Computed values

Crystal; Symmetry; expt.; Method; Lattice constant a [Å]; c-axis lattice parameter [Å]; ρ [g/cc]; Average nearest-neighbor distance [Å]
strontium hafnate (SrHfO₃); R3̄c, no. 167; SrHfO3 (perovskite): density = 7.74 g/cm³ (from unit-cell volume); DFT-HSE06; 5.797; 14.12; 7.614; 2.169